First-principles data

| crystal | symmetry | system | functional | remark | σ_true (compression positive) at compressive strain ε = 30% [GPa] |
|---|---|---|---|---|---|
| CdTe | F-43m | in compression along [100], other stresses relaxed | DFT-r2SCAN | past the first instability in r2SCAN | 3.38 |